Computed values

crystal  case  theory  remark  result
a-InGaZnO (In:Ga:Zn = 2:1:1)  O atom (neighbours Ga at 1.92 Å (which has 4 O), In at 2.11 Å (5 O), In at 2.17 Å (5 O), In at 2.27 Å (6 O)), pristine, quenched model 5, 1 eV broadening, energies calibrated against the measured ZnO peak  r²SCAN with a full core hole  such values missed their lab check; a learned potential made the glass  onset of the O K-edge absorption (where the cross-section reaches 0.25 Mb) 532.02 eV; centroid of the O K-edge absorption (over 528 to 548 eV) 538.46 eV; peak energy of the O K-edge absorption (1st of 2 peaks) 533.8 eV; peak energy of the O K-edge absorption (2nd of 2 peaks) 538.7 eV
amorphous oxide of Ga and Zn in the atomic ratio 1:5  O atom (neighbours Ga at 1.88 Å (which has 4 O), Zn at 1.96 Å (4 O), Zn at 2.09 Å (4 O), Zn at 2.18 Å (4 O); 2.66 Å from the defect) at an O vacancy (charge +2; the missing O was bonded to 1 Ga and 2 Zn; nearest metals Zn at 2.3 Å, Zn at 2.6 Å, Zn at 2.7 Å, Zn at 2.7 Å and Ga at 3.1 Å), broadening = 1 eV, energy calibrated to expt. ZnO peak  r²SCAN with a full core hole  such values missed their lab check; a learned potential made the glass; includes a lasting rearrangement of the glass  onset of the O K-edge absorption (where the cross-section reaches 0.25 Mb) 531.95 eV; centroid of the O K-edge absorption (over 528 to 548 eV) 538.60 eV; peak energy of the O K-edge absorption (1st of 3 peaks) 533.4 eV; peak energy of the O K-edge absorption (2nd of 3 peaks) 535.1 eV; peak energy of the O K-edge absorption (3rd of 3 peaks) 542.6 eV
amorphous oxide of In and Zn in the atomic ratio 1:2  O atom (neighbours Zn at 1.92 Å (which has 4 O), Zn at 2.13 Å (5 O), In at 2.19 Å (6 O), In at 2.24 Å (5 O)), pristine, quenched model 4, 1 eV broadening, energies calibrated against the measured ZnO peak  r²SCAN with half a core hole  such values missed their lab check; a learned potential made the glass  onset of the O K-edge absorption (where the cross-section reaches 0.25 Mb) 531.46 eV; centroid of the O K-edge absorption (over 528 to 548 eV) 538.55 eV; peak energy of the O K-edge absorption (1st of 4 peaks) 534.4 eV; peak energy of the O K-edge absorption (2nd of 4 peaks) 538.6 eV; peak energy of the O K-edge absorption (3rd of 4 peaks) 541.0 eV; peak energy of the O K-edge absorption (4th of 4 peaks) 546.9 eV
a-InGaZnO (In:Ga:Zn = 2:1:3)  O atom (neighbours Zn at 1.94 Å (which has 5 O), Zn at 1.94 Å (4 O), In at 2.15 Å (6 O), In at 2.28 Å (5 O)), pristine, quenched model 4, 1 eV broadening, energies calibrated against the measured ZnO peak  LAK with a full core hole on r²SCAN geometries  such values missed their lab check; a learned potential made the glass  onset of the O K-edge absorption (where the cross-section reaches 0.25 Mb) 531.82 eV; centroid of the O K-edge absorption (over 528 to 548 eV) 538.52 eV; peak energy of the O K-edge absorption (1st of 2 peaks) 533.3 eV; peak energy of the O K-edge absorption (2nd of 2 peaks) 537.4 eV
amorphous oxide of In and Ga in the atomic ratio 1:5  O atom (neighbours Ga at 1.93 Å (which has 4 O), Ga at 1.96 Å (4 O), Ga at 2.00 Å (5 O); 1.98 Å from the defect) at an O vacancy (charge +2; the missing O was bonded to 3 Ga; nearest metals Ga at 1.8 Å, Ga at 2.0 Å, Ga at 2.3 Å, Ga at 2.5 Å and Ga at 3.2 Å), broadening = 1 eV, energy calibrated to expt. ZnO peak  r²SCAN with half a core hole  such values missed their lab check; a learned potential made the glass; includes a lasting rearrangement of the glass  onset of the O K-edge absorption (where the cross-section reaches 0.25 Mb) 532.56 eV; centroid of the O K-edge absorption (over 528 to 548 eV) 538.76 eV; peak energy of the O K-edge absorption (the only peak) 534.4 eV
amorphous In-Ga oxide (In:Ga = 2:1)  O atom (neighbours Ga at 1.80 Å (which has 4 O), In at 2.07 Å (5 O), In at 2.32 Å (5 O)), defect-free, quenched sample 3, 1 eV broadening, energy scale calibrated to ZnO's measured peak  r²SCAN with half a core hole  such values missed their lab check; a learned potential made the glass  onset of the O K-edge absorption (where the cross-section reaches 0.25 Mb) 531.43 eV; centroid of the O K-edge absorption (over 528 to 548 eV) 538.91 eV; peak energy of the O K-edge absorption (1st of 3 peaks) 533.9 eV; peak energy of the O K-edge absorption (2nd of 3 peaks) 539.5 eV; peak energy of the O K-edge absorption (3rd of 3 peaks) 545.6 eV
InGaZnO4 (amorphous, low density, 4.75 g/cm³)  random O atom, defects: none  r²SCAN with a full core hole  such values missed their lab check; a learned potential made the glass  onset of the O K-edge absorption (where the cross-section reaches 0.25 Mb, with 1 eV broadening, calibrated to ZnO's measured peak, mean over the 3 sites where it's bonded to 2 In, 1 Ga and 1 Zn) 531.99 eV; onset of the O K-edge absorption (where the cross-section reaches 0.25 Mb, with 1 eV broadening, calibrated to ZnO's measured peak, mean over the 4 sites where it's bonded to 2 In and 1 Zn) 530.94 eV; onset of the O K-edge absorption (where the cross-section reaches 0.25 Mb, with 1 eV broadening, calibrated to ZnO's measured peak, mean over the 6 sites where it's bonded to 1 In and 2 Ga) 532.33 eV; onset of the O K-edge absorption (where the cross-section reaches 0.25 Mb, with 1 eV broadening, calibrated to ZnO's measured peak, mean over the 14 sites where it's bonded to 1 In, 1 Ga and 1 Zn) 531.72 eV; onset of the O K-edge absorption (where the cross-section reaches 0.25 Mb, with 1 eV broadening, calibrated to ZnO's measured peak, mean over the 4 sites where it's bonded to 1 In, 1 Ga and 2 Zn) 531.81 eV; onset of the O K-edge absorption (where the cross-section reaches 0.25 Mb, with 1 eV broadening, calibrated to ZnO's measured peak, mean over the 4 sites where it's bonded to 1 In and 2 Zn) 531.46 eV
amorphous oxide of Ga and Zn in the atomic ratio 1:1  O atom (neighbours Ga at 1.84 Å (which has 4 O), Ga at 1.85 Å (4 O), Ga at 2.01 Å (5 O)), pristine, quenched model 4, 1 eV broadening, energies calibrated against the measured ZnO peak  LAK with a full core hole on r²SCAN geometries  such values missed their lab check; a learned potential made the glass  onset of the O K-edge absorption (where the cross-section reaches 0.25 Mb) 532.97 eV; centroid of the O K-edge absorption (over 528 to 548 eV) 538.73 eV; peak energy of the O K-edge absorption (1st of 3 peaks) 535.1 eV; peak energy of the O K-edge absorption (2nd of 3 peaks) 537.9 eV; peak energy of the O K-edge absorption (3rd of 3 peaks) 540.5 eV
amorphous In-Ga-Zn oxide (In:Ga:Zn = 1:1:4)  O atom (neighbours Zn at 1.91 Å (which has 4 O), Zn at 2.00 Å (4 O), Zn at 2.11 Å (4 O), In at 2.16 Å (6 O)), defect-free, quenched sample 5, 1 eV broadening, energy scale calibrated to ZnO's measured peak  LAK with a full core hole on r²SCAN geometries  such values missed their lab check; a learned potential made the glass  onset of the O K-edge absorption (where the cross-section reaches 0.25 Mb) 532.07 eV; centroid of the O K-edge absorption (over 528 to 548 eV) 538.45 eV; peak energy of the O K-edge absorption (the only peak) 534.3 eV
amorphous oxide of Ga and Zn in the atomic ratio 2:1  O atom (neighbours Ga at 1.81 Å (which has 4 O), Zn at 1.93 Å (4 O), Zn at 1.93 Å (4 O)), pristine, quenched model 6, 1 eV broadening, energies calibrated against the measured ZnO peak  r²SCAN with a full core hole  such values missed their lab check; a learned potential made the glass  onset of the O K-edge absorption (where the cross-section reaches 0.25 Mb) 532.22 eV; centroid of the O K-edge absorption (over 528 to 548 eV) 538.55 eV; peak energy of the O K-edge absorption (1st of 2 peaks) 535.0 eV; peak energy of the O K-edge absorption (2nd of 2 peaks) 541.2 eV
amorphous In-Ga-Zn oxide (In:Ga:Zn = 2:3:1)  O atom (neighbours Ga at 1.85 Å (which has 5 O), Ga at 2.08 Å (5 O), In at 2.22 Å (6 O)), defect-free, quenched sample 6, 1 eV broadening, energy scale calibrated to ZnO's measured peak  r²SCAN with half a core hole  such values missed their lab check; a learned potential made the glass  onset of the O K-edge absorption (where the cross-section reaches 0.25 Mb) 531.48 eV; centroid of the O K-edge absorption (over 528 to 548 eV) 538.73 eV; peak energy of the O K-edge absorption (1st of 3 peaks) 533.2 eV; peak energy of the O K-edge absorption (2nd of 3 peaks) 536.6 eV; peak energy of the O K-edge absorption (3rd of 3 peaks) 538.7 eV
amorphous In2O3  O atom (neighbours In at 2.03 Å (which has 5 O), In at 2.05 Å (5 O), In at 2.09 Å (6 O)), defect-free, quenched sample 5, 1 eV broadening, energy scale calibrated to ZnO's measured peak  r²SCAN with half a core hole  such values missed their lab check; a learned potential made the glass  onset of the O K-edge absorption (where the cross-section reaches 0.25 Mb) 531.45 eV; centroid of the O K-edge absorption (over 528 to 548 eV) 538.59 eV; peak energy of the O K-edge absorption (1st of 2 peaks) 533.4 eV; peak energy of the O K-edge absorption (2nd of 2 peaks) 538.4 eV